ruthenium metal, dilute Se solute by r2SCAN meta-GGA (remark: it replaces Ru) -> enthalpy of dissolution of the solute from its elemental form 1.98 eV, solution enthalpy at the solid solubility limit 2.77 eV, relaxation volume ΔV_rel 2.6 Å³ per solute atom, strongest solute–vacancy binding energy among neighboring sites 0.90 eV
CrB-type vanadium monoboride, dilute Al solute by r2SCAN meta-GGA (remark: it replaces V; with a chemical potential of -1.21 eV for the replaced atom) -> enthalpy of dissolution of the solute from its elemental form 0.83 eV
hcp hafnium [P63/mmc, no. 194], dilute Mo solute by r2SCAN meta-GGA (remark: it replaces Hf) -> enthalpy of dissolution of the solute from its elemental form 1.21 eV, solution enthalpy at the solid solubility limit 1.46 eV, relaxation volume ΔV_rel -7.6 Å³ per solute atom, magnetic moment m of the solute 0.7 μB
niobium arsenide [I41md, no. 109], dilute Mn solute by r2SCAN meta-GGA (remark: it replaces Nb; with a chemical potential of -1.35 eV for the replaced atom) -> enthalpy of dissolution of the solute from its elemental form 0.51 eV